DFT results

monoclinic CdMgTe2 (space group Pm)
functional: TM
formation energy: -0.5 eV per atom

CsNbCl6 (space group R-3), at 2 GPa
functional: DFT-HSE06
lattice constant c: 8.731 Å
density: 3.324 g/cm³
mean distance to the nearest neighbour: 2.497 Å
shortest distance from Nb to its first shell of neighbours: 2.346 Å
longest distance from Nb to its first shell of neighbours: 2.346 Å

AlGaAs2O8 (space group I-4m2)
functional: HSE06+BSE
refractive index at 589 nm with excitons: 1.954

monoclinic Ta2Se5 (space group C2/c)
functional: DFT-r2SCAN
mean distance from the Se site to its first shell of neighbours: 2.595 Å